At the rev-vdW-DF2//r2SCAN+rVV10 level, bis(cyclopentadienyl)dimethylhafnium adsorbed on a full inhibitor layer of (dimethylamino)trimethylsilane (bound by SiMe3(NMe2) + H* → SiC3H9* + C2H7N; 2.8 per nm²), less one molecule per cell, on amorphous SiO₂ surface with an OH density of 4.1 nm⁻² (slab cell with a surface area of 1.45 nm²) (remark: not checked against measurements; one patch of a glass that a learned potential made; the slab has a lower form) shows a non-dissociative adsorption energy (negative if bound) of -0.70 eV.